Computed values

SiH2Cl adsorbed on the Si-terminated (10-12) face of NbSi2 after preadsorption of 7.8 CH3O species per nm², surface cell area 1.53 nm² / rev-vdW-DF2 (remark: the surface itself rearranges) / nearest surface Nb distance from adsorbate Si 2.62 angstrom / nearest-neighbor distance from adsorbate Si to surface Si 2.71 angstrom / nearest surface Nb distance from adsorbate H 1.87 angstrom / longest Si-H bond length in the adsorbate 1.67 angstrom / r(Si–Cl) within the adsorbate 2.22 angstrom